First-principles data

Calculations on the gas-phase reaction Mo(cyclo[CH2CHCHCHCHCHCH])(CO)2 + Si(OH)(NH2)3 → MoH(cyclo[CH2CHCHCHCHCHCH])(OSi(NH2)3)(CO)2 (second reactant: a molecular model of a silanol on nitride; surface modeled: silicon nitride) with PBE0-D3(BJ)//ωB97X-D3(BJ) (remark: not checked against measurements) yield an enthalpy barrier at 298 K with respect to the free reactants on the singlet potential energy surface of -0.7 kJ mol⁻¹.
Calculations on the reaction SiH2I2* → SiH2I* + I* on Si-terminated CoSi2(111) precovered with 2.7 Me-amd per nm² (1.49 nm² cell, Me-amd: N,N'-dimethylacetamidinate) with harmonic transition-state theory on RPBE//rev-vdW-DF2 (remark: the layer has a lower arrangement that the search missed; the barrier may be too low, as DFT didn't follow the whole path; the reactant is unbound in this method, so this means little) yield a log10 of the forward rate coefficient in s⁻¹ at 200 °C of 2.2, a log10 of the forward rate coefficient in s⁻¹ at 300 °C of 3.9 and a log10 of the forward rate coefficient in s⁻¹ at 400 °C of 5.2.